Calculated properties

## amorphous Al$_2$O$_3$ surface with 7.2 OH groups per nm², band of the umbrella of CH3 bonded to Si (3 modes per cell) at the reacting site after the step O-H* + SiMe3(NMe2) → O-SiMe3* + HNMe2, 1.1 nm² per periodic cell
DFT (PBEsol) results
remark: such values missed their lab check in r2SCAN+rVV10; one small patch, and a learned potential made the glass; the product may have lower forms
intensity-weighted average harmonic wavenumber: 1197 1/cm

## Hf-doped ZnO (P63mc, 2.78% of Zn sites substituted, 1.2×10²¹ cm⁻³), without spin-orbit coupling, periodic arrangement of neutral dopant atoms, undoped bulk r2SCAN cell dimensions
TASK on r²SCAN geometries results
remark: the same calculation in HSE06 missed its lab check
calculated Δ(E$_C$ − E$_V$) on doping for the host-like band edges: -0.141 eV

## amorphous InGaZnO$_4$, O atom (bonded to 2 In, 1 Ga and 1 Zn at 2.00 to 2.29 Å), pristine, quenched model 2
r²SCAN with semicore states results
remark: such values missed their lab check; a learned potential made the glass
¹⁷O quadrupole coupling C_Q (eQV_zz/h): 2.29 MHz

## Ir(211) with adsorbed cyclo-CH$_2$CH$_2$CH$_2$CHCH$_2$CH$_2$CHCH
rev-vdW-DF2 results
remark: this method missed its lab check
formation energy relative to CH$_4$(g) and H$_2$(g): 4.90 eV